{"compound": "Ag2Fe4S7", "space_group": "C2", "method": "r2SCAN", "highest magnetic moment on any atom [μ_B]": 3.36, "μ_0M_s [T]": 0.00}